A neutral ruthenium interstitial in calcium ruthenium iridium silicide (Ca₂RuIr₃Si₄) (P4̄m2, No. 115) (simulation box of 40 atoms) was studied in HSE06, where its N(E) within ~0.4 eV of E_F equals 0.296 states/eV per atom. Within r2SCAN, Ba₂ZnHg₃Al₂Ge₂ (C2, No. 5) is found to have a mean atomic volume of 24.4 A^3/atom. Mn₂GeSe₄ (I4̄2m, No. 121) was studied in PBEsol (remark: not the ground state), where its N(E) within ~0.2 eV of E_F equals 0.220 states/eV per atom, its DOS spin polarization near E_F equals 36.67 % and its largest on-site spin moment equals 4.086 μ_B. Within vdW-DF2, the (001) face of europium nickel silicide (EuNiSi₂) (Cmcm, No. 63) (4.0 Å slab) (remark: not the ground state) is found to have a net magnetic moment μ of 1.77 Bohr magnetons per atom. copper tantalum vanadium telluride (Cu₆TaVTe₈) (P4̄m2, No. 115) was studied in HSE06 (remark: doubtful: it includes the strain energy of another functional's geometry), where its formation energy per atom equals -0.38 eV per atom. Within PBEsol, platinum incorporated on the copper sublattice (next to 10 Cu and 2 Ti) in intermetallic TiCu₈ (I4/mmm, No. 139) (1 in every 24 substituted) is found to have a substitution energy E_sub of -1.30 eV. Within PET-OMat-S (machine-learned potential), Co8Al3Si5 (P1) is found to have a mean atomic volume of 11.3 A^3/atom. Hydrogen incorporated on the oxygen sublattice in beta-beryllium oxide (1 in every 32 substituted) was studied in MS-PBEl, where its computed widest gap in the density of states around E_F equals 5.174 eV and its computed energy separation between the highest filled and lowest empty states equals 1.923 eV. Measurements on undoped BeO (wurtzite, P63mc) find a band gap of 10.63 eV (77 K, direct). Within PET-OMat-S (machine-learned potential), MgAg₂GeS₄ (I4̄, No. 82) is found to have a formation energy per atom of -0.55 eV per atom. Within r2SCAN, intermetallic MgSc₄Ag (P4/mmm, No. 123) is found to have a formation energy per atom of -0.08 eV per atom. Within TM, calcium tungsten fluoride (CaWF₆) (Fm3̄m, No. 225) is found to have a computed band gap of 0.00 eV. Within r2SCAN, intermetallic Au₅Cu₄Ga₂ (C2/m, No. 12) is found to have a formation energy per atom of -0.07 eV per atom. S substituting for Cl (site 2 of 2) in RbCl (R3m) (25% S) was studied in r2SCAN (remark: doubtful: differences from other cells or methods may come from unequal k-meshes, smearings or other settings), where its largest on-site spin moment equals 0.954 μ_B. Within HSE06, niobium vanadium molybdenum silicide (Nb₃VMo₂Si₄) (Amm2, No. 38) is found to have a mean atomic volume of 14.7 A^3/atom. Within TASK, selenium incorporated on the sulfur sublattice (site 1 of 2) in cadmium sulphide (CdS) (Pmmn, No. 59) (1 in every 12 substituted) is found to have a computed widest gap in the density of states around E_F of 2.627 eV and a computed energy separation between the highest filled and lowest empty states of 2.627 eV. In experiments on undoped CdS (P63mc), the band gap is 2.53 eV (298 K). Bismuth incorporated on the vanadium sublattice (site 1 of 3) in pentavanadium octasulfide (V₅S₈) (C2/m, No. 12) (1 in every 10 substituted) was studied in r2SCAN+D3(BJ) (remark: doubtful: it includes the strain energy of another functional's geometry), where its substitution energy E_sub equals 2.53 eV.